{"formula": "Ca2RuSi2", "sg": "C2/m", "xc": "r2SCAN", "plasma frequency [eV]": 2.79, "r.m.s. Fermi speed [×10⁵ m/s]": 3.69, "bulk resistivity × electron mean free path [×10⁻¹⁶ Ω m²]": 24.6, "lowest Drude plasma frequency [eV]": 2.16, "largest intraband plasma frequency [eV]": 3.43, "ρλ product along the best axis [×10⁻¹⁶ Ω m²]": 16.9}
{"formula": "Sr2IrSbN", "sg": "P4/mmm", "xc": "r2SCAN+rVV10", "plasma frequency [eV]": 4.90, "r.m.s. Fermi speed [×10⁵ m/s]": 7.25, "bulk resistivity × electron mean free path [×10⁻¹⁶ Ω m²]": 16.4, "lowest Drude plasma frequency [eV]": 2.09, "largest intraband plasma frequency [eV]": 7.96, "ρλ product along the best axis [×10⁻¹⁶ Ω m²]": 6.81}
{"formula": "hR24-WB3", "xc": "r2SCAN", "plasma frequency [eV]": 3.21, "r.m.s. Fermi speed [×10⁵ m/s]": 6.32, "bulk resistivity × electron mean free path [×10⁻¹⁶ Ω m²]": 31.7, "lowest Drude plasma frequency [eV]": 3.13, "largest intraband plasma frequency [eV]": 3.36, "ρλ product along the best axis [×10⁻¹⁶ Ω m²]": 30.8}
{"formula": "rhombohedral Y4AgAu2", "sg": "R-3m", "xc": "r2SCAN", "plasma frequency [eV]": 2.75, "r.m.s. Fermi speed [×10⁵ m/s]": 2.99, "bulk resistivity × electron mean free path [×10⁻¹⁶ Ω m²]": 20.7, "lowest Drude plasma frequency [eV]": 2.32, "largest intraband plasma frequency [eV]": 2.95, "ρλ product along the best axis [×10⁻¹⁶ Ω m²]": 18.4}
{"formula": "tetragonal V2RhIr9", "sg": "P4/mmm", "xc": "r2SCAN", "plasma frequency [eV]": 5.13, "r.m.s. Fermi speed [×10⁵ m/s]": 4.27, "bulk resistivity × electron mean free path [×10⁻¹⁶ Ω m²]": 8.99, "lowest Drude plasma frequency [eV]": 4.00, "largest intraband plasma frequency [eV]": 5.60, "ρλ product along the best axis [×10⁻¹⁶ Ω m²]": 7.64}
{"formula": "CaAuAl", "sg": "P21/m", "xc": "r2SCAN", "plasma frequency [eV]": 3.36, "r.m.s. Fermi speed [×10⁵ m/s]": 4.33, "bulk resistivity × electron mean free path [×10⁻¹⁶ Ω m²]": 20.7, "lowest Drude plasma frequency [eV]": 2.24, "largest intraband plasma frequency [eV]": 4.35, "ρλ product along the best axis [×10⁻¹⁶ Ω m²]": 12.2}
{"formula": "tetragonal AgAl2Se4", "sg": "I-4", "xc": "r2SCAN+rVV10", "plasma frequency [eV]": 1.22, "r.m.s. Fermi speed [×10⁵ m/s]": 1.69, "bulk resistivity × electron mean free path [×10⁻¹⁶ Ω m²]": 63.8, "lowest Drude plasma frequency [eV]": 1.01, "largest intraband plasma frequency [eV]": 1.32, "ρλ product along the best axis [×10⁻¹⁶ Ω m²]": 56.8}
{"formula": "monoclinic Nb2PdS6", "sg": "C2/m", "xc": "r2SCAN+rVV10", "plasma frequency [eV]": 1.65, "r.m.s. Fermi speed [×10⁵ m/s]": 3.59, "bulk resistivity × electron mean free path [×10⁻¹⁶ Ω m²]": 71.2, "lowest Drude plasma frequency [eV]": 0.24, "largest intraband plasma frequency [eV]": 2.67, "ρλ product along the best axis [×10⁻¹⁶ Ω m²]": 28.3}
{"formula": "monoclinic Sr2AgIn6", "sg": "C2/m", "xc": "r2SCAN", "plasma frequency [eV]": 4.88, "r.m.s. Fermi speed [×10⁵ m/s]": 8.81, "bulk resistivity × electron mean free path [×10⁻¹⁶ Ω m²]": 19.1, "lowest Drude plasma frequency [eV]": 4.27, "largest intraband plasma frequency [eV]": 5.27, "ρλ product along the best axis [×10⁻¹⁶ Ω m²]": 17.2}
{"formula": "orthorhombic TiTa2Si", "sg": "Cmcm", "xc": "r2SCAN", "plasma frequency [eV]": 2.83, "r.m.s. Fermi speed [×10⁵ m/s]": 3.02, "bulk resistivity × electron mean free path [×10⁻¹⁶ Ω m²]": 20.6, "lowest Drude plasma frequency [eV]": 2.45, "largest intraband plasma frequency [eV]": 3.15, "ρλ product along the best axis [×10⁻¹⁶ Ω m²]": 18.4}
{"formula": "tetragonal LaAg2Zn2", "sg": "I4/mmm", "xc": "r2SCAN", "plasma frequency [eV]": 5.26, "r.m.s. Fermi speed [×10⁵ m/s]": 5.56, "bulk resistivity × electron mean free path [×10⁻¹⁶ Ω m²]": 10.7, "lowest Drude plasma frequency [eV]": 4.07, "largest intraband plasma frequency [eV]": 5.77, "ρλ product along the best axis [×10⁻¹⁶ Ω m²]": 9.01}
{"formula": "monoclinic La5Ga5Al2", "sg": "C2/m", "xc": "r2SCAN", "plasma frequency [eV]": 2.84, "r.m.s. Fermi speed [×10⁵ m/s]": 3.74, "bulk resistivity × electron mean free path [×10⁻¹⁶ Ω m²]": 23.8, "lowest Drude plasma frequency [eV]": 2.24, "largest intraband plasma frequency [eV]": 3.56, "ρλ product along the best axis [×10⁻¹⁶ Ω m²]": 15.1}
{"formula": "Ti4W2Ge3C3", "sg": "C2/c", "xc": "r2SCAN", "plasma frequency [eV]": 3.67, "r.m.s. Fermi speed [×10⁵ m/s]": 3.75, "bulk resistivity × electron mean free path [×10⁻¹⁶ Ω m²]": 15.1, "lowest Drude plasma frequency [eV]": 2.30, "largest intraband plasma frequency [eV]": 4.37, "ρλ product along the best axis [×10⁻¹⁶ Ω m²]": 10.6}
{"formula": "orthorhombic La2YTe3", "sg": "Immm", "xc": "r2SCAN+rVV10", "plasma frequency [eV]": 4.64, "r.m.s. Fermi speed [×10⁵ m/s]": 6.30, "bulk resistivity × electron mean free path [×10⁻¹⁶ Ω m²]": 15.5, "lowest Drude plasma frequency [eV]": 4.21, "largest intraband plasma frequency [eV]": 5.07, "ρλ product along the best axis [×10⁻¹⁶ Ω m²]": 13.3}
{"formula": "orthorhombic CaYPd2Si4", "sg": "Amm2", "xc": "r2SCAN", "plasma frequency [eV]": 4.99, "r.m.s. Fermi speed [×10⁵ m/s]": 7.38, "bulk resistivity × electron mean free path [×10⁻¹⁶ Ω m²]": 15.0, "lowest Drude plasma frequency [eV]": 3.68, "largest intraband plasma frequency [eV]": 5.91, "ρλ product along the best axis [×10⁻¹⁶ Ω m²]": 10.4}
{"formula": "TiZnSn", "sg": "Cmmm", "xc": "r2SCAN", "plasma frequency [eV]": 3.62, "r.m.s. Fermi speed [×10⁵ m/s]": 4.19, "bulk resistivity × electron mean free path [×10⁻¹⁶ Ω m²]": 16.9, "lowest Drude plasma frequency [eV]": 3.22, "largest intraband plasma frequency [eV]": 3.83, "ρλ product along the best axis [×10⁻¹⁶ Ω m²]": 15.1}